Calculations on the band of the antisymmetric Hf-O stretch of OH bonded to Hf (one mode per cell) at the reacting site before the step Hf-O-H* + Hf(NMe2)4 → Hf-O-Hf(NMe2)3* + HNMe2 (earlier: HfCl4 binds at O-H and loses Cl as HCl, then H2O replaces the grafted group's Cl with OH, releasing HCl (three times)) on α-cristobalite SiO2(101) with 4.9 single silanols per nm² (1.6 nm² cell) with r²SCAN+rVV10 yield a mean bond length ⟨r⟩ of the stretching bonds of 2.026 Å and a longitudinal interatomic force constant (Cartesian IFC) of the bond of 14.5 eV/Å².
With r²SCAN+rVV10, we obtain for the band of the Si-N stretch of NH2 bonded to Si (mixed with the motion of the slab's own bonds; 6 modes per cell) at the reacting site before the step N-H* + HfCl4 → N-HfCl3* + HCl on β-Si3N4(10-10) with surface densities of 4.5 nm⁻² for NH2 and 4.5 nm⁻² for NH (supercell cross-section 1.3 nm²) a mean bond length ⟨r⟩ of the stretching bonds of 1.729 Å, a longitudinal interatomic force constant (Cartesian IFC) of the bond of 19.7 eV/Å² and an assigned motion's contribution to the vibrational band of 77 %.